First-principles data

crystal, functional, remark, result
one Cs atom on free-standing graphene with a divacancy whose 4 rim atoms are replaced by N, rev-vdW-DF2 on r2SCAN+rVV10 geometries, not checked against measurements, barrier to pass through the sheet from where it lands 7.70 eV
one Li atom on free-standing pristine monolayer 1H-WS2, HSE06+rVV10 on r2SCAN+rVV10 geometries, not checked against measurements, barrier to pass through the sheet from where it lands 4.49 eV
one Pt atom on free-standing pristine monolayer 1T-HfSe2, HSE06+rVV10 on r2SCAN+rVV10 geometries, not checked against measurements, barrier to pass through the sheet from where it lands 1.43 eV
one Hf adatom on unsupported graphene with a double vacancy whose 4 dangling bonds are each capped by one H, rev-vdW-DF2 on r2SCAN+rVV10 geometries, not checked against measurements; leaving the opening costs more, barrier to pass through the sheet from where it lands 1.21 eV
single K atom on suspended single-layer 1H-MoSe₂ with one V_Se in the top face, RPBE on r2SCAN+rVV10 geometries, not checked against measurements, barrier to pass through the sheet from where it lands (from above) 7.84 eV; barrier to pass through the sheet from where it lands (from below) 7.41 eV
one Cu atom on defect-free freestanding single-layer 1T-ZrS₂, r2SCAN+rVV10, not checked against measurements; may not be converged, barrier to pass through the sheet from where it lands 2.60 eV
one Y atom on a free-standing graphene monolayer with a divacancy and 4 substitutional N at its rim, HSE06+rVV10 on r2SCAN+rVV10 geometries, not checked against measurements; leaving the opening costs more, barrier to pass through the sheet from where it lands 2.41 eV
one Au atom on defect-free freestanding single-layer 1T-HfS₂, r2SCAN+rVV10, not checked against measurements, barrier to pass through the sheet from where it lands 2.51 eV
one Au atom on free-standing monolayer h-BN with a four-atom hole (one N and its three neighbours) whose 6 rim atoms are replaced by O, rev-vdW-DF2 on r2SCAN+rVV10 geometries, not checked against measurements, barrier to pass through the sheet from where it lands 1.15 eV
"isolated Rh atom on suspended defect-free single-layer 2H-MoS₂, strained 2% biaxially in tension", RPBE on r2SCAN+rVV10 geometries, not checked against measurements, barrier to pass through the sheet from where it lands 3.17 eV
Pt adatom on free-standing 1H-TaS₂ monolayer with a Ta monovacancy, RPBE on rev-vdW-DF2 geometries, not checked against measurements; leaving the opening costs more, barrier to pass through the sheet from where it lands 0.17 eV; barrier to pass through the sheet from its deepest site 0.34 eV
one V atom on free-standing monolayer 1H-MoSe2 with one Se vacancy in the upper face, HSE06+rVV10 on r2SCAN+rVV10 geometries, "not checked against measurements; from below, a trap on the path costs more to leave", barrier to pass through the sheet from where it lands (from above) 2.93 eV; barrier to pass through the sheet from where it lands (from below) 1.08 eV